| Crystal | Case | Functional | Remark | Height above the topmost non-hydrogen atom of the adsorbate-free surface [angstrom] |
|---|---|---|---|---|
| bare Si0.5Ge0.5(100), with buckled dimers (p(2×2)) | Cl atom (bonded to Si; Cl-Si 2.20 Å) of intact adsorbed Si2Cl6, coverage 0.82 per nm² | r²SCAN+rVV10 | one random arrangement of the alloy; at best metastable, as a reacted form is lower | 1.2 |
| Ir(111), with a quarter layer of O in fcc hollows (2×2) | Cl atom (in Cl4Mo; bonded to Mo, and to Ir of the surface; Cl-Mo 2.50 Å, Cl-surface Ir 2.40 Å; one of 2 alike) of reacted MoCl5 (split into Cl4Mo (on Ir and O) and Cl (on Ir)), coverage 0.98 per nm² | r²SCAN+rVV10 | other products may be lower | 1.1 |
| bare Ge(100), with buckled dimers (p(2×2)) | Cl atom (in Cl3Ti; bonded to Ti; Cl-Ti 2.17 Å) of the adsorbed product of the step TiCl4 → TiCl3* + Cl*, coverage 0.78 per nm² | r²SCAN+rVV10 | the product may have lower forms | 3.0 |